{"compound": "tetragonal tungsten disilicide", "space_group": "I4/mmm, No. 139", "system": "randomly placed Si vacancies, mean over directions with stationary atoms, defect-to-lattice-site ratio 5.8:100, or 9% of the silicon positions", "method": "PBEsol + Kubo-Greenwood", "remark": "not checked against measurements; the host has few or slow carriers, so it may be off severalfold", "electrical resistivity in the T → 0 limit [μΩ cm]": 152, "ratio of residual resistivity ρ0 to defect content [μΩ cm per % of sites]": 26}
{"compound": "clean (0001) surface of ruthenium", "system": "reaction [C2H3O2]* + HfCpCl3 → Cl* + [C2H3O2]Hf(C5H5)Cl2* (HfCpCl3 = trichloro(cyclopentadienyl)hafnium) at a full inhibitor layer of acetic acid (bound by AcOH → C2H3O2* + ½ H2; 7.6 per nm²), 1.57 nm² supercell, gas pressure 10 Pa", "method": "transition-state theory on rev-vdW-DF2//r²SCAN+rVV10", "remark": "not checked against measurements; a higher saddle may lie on the way; a product has no bond to the surface, and might desorb; with estimated vibrations", "log10(r_net / s⁻¹) per site at 150 °C, competing reactions neglected": -28.8, "log10(r_net / s⁻¹) per site at 250 °C, competing reactions neglected": -23.7, "log10(r_net / s⁻¹) per site at 350 °C, competing reactions neglected": -20.2}
{"compound": "Ta(NMe2)5 adsorbed on bare monoclinic HfO2(-111)", "system": "non-dissociative adsorption, θ = 0.76 nm⁻²", "method": "r²SCAN+rVV10", "remark": "partly dissociated, with a bond stretched by over 18%", "closest bonding distance of adsorbate N to surface Hf [angstrom]": 2.31, "closest bonding distance of adsorbate Ta to surface O [angstrom]": 1.99, "largest change in d(Ta–N) from the free to the adsorbed molecule [angstrom]": 0.437, "largest change in d(C–N) from the free to the adsorbed molecule [angstrom]": 0.042, "largest change in d(C–H) from the free to the adsorbed molecule [angstrom]": -0.010}
{"compound": "amorphous indium zinc oxide with an atomic In:Zn ratio of 1:5", "system": "O atom (bonded to 1 In and 3 Zn; 3.32 Å from the defect) at an O vacancy (charge 0; the missing O was bonded to 3 In and 2 Zn; nearest metals In at 1.5 Å, Zn at 2.2 Å, Zn at 2.3 Å, In at 2.6 Å and In at 2.6 Å)", "method": "DFT (r2SCAN)", "remark": "such values missed their lab check; a learned potential made the glass; the sign means little, as η is near 1", "¹⁷O C_Q [MHz]": 1.29, "quadrupole asymmetry parameter η": 0.96}
{"compound": "reaction cyclo[CCHCHCHCH]* → CHCHCHCHC* on C54-TiSi2(111)", "method": "non-spin-polarized r²SCAN+rVV10//rev-vdW-DF2 in VASP", "remark": "the same calculation in rev-vdW-DF2 missed its lab check; these minima needn't be the lowest", "forward activation energy from the local minimum immediately preceding the transition state [eV]": 1.133, "reverse barrier from the local minimum just after the transition state [eV]": 0.504}
{"compound": "amorphous Ga₂O₃", "system": "O atom (neighbours Ga at 1.87 Å (which has 4 O), Ga at 1.91 Å (4 O), Ga at 1.94 Å (4 O); 2.06 Å from the defect) at an O vacancy (charge +2; the missing O was bonded to 3 Ga; nearest metals Ga at 1.9 Å, Ga at 2.0 Å, Ga at 2.1 Å, Ga at 2.7 Å and Ga at 2.9 Å), broadened by 1 eV, energy scale aligned to the experimental peak of ZnO", "method": "r²SCAN with a full core hole", "remark": "not checked against measurements; a learned potential made the glass", "O K-edge absorption intensity at the top of peak 1 of 2 (as a cross section) [Mb]": 1.32, "σ_peak (O K-edge, 2nd of 2 peaks) [Mb]": 0.86}
{"compound": "gas-phase protolysis Pt(CH3)3Cp + HCOOH → Pt(HCOO)(CH3)2Cp + CH4", "method": "ωB97X-D3(BJ)", "ΔS‡(298 K, 1 bar) relative to separated reactants on the singlet surface [J/(mol K)]": -190.4, "ΔZPVE from the separated reactants to the singlet TS [kJ mol⁻¹]": -8.6}
{"compound": "pristine (111) facet of Cu", "system": "ordered monolayer of the alkyne C8H6 (R-C≡CH → RCC* + ½ H2, R = phenyl), Γ = 3.64 molecules nm⁻², 1/cell", "method": "optB88-vdW on rev-vdW-DF2 geometries", "remark": "not checked against measurements", "average reaction energy per adsorbate (uncoated surface and gas as reference, negative = favourable) [eV]": -1.11}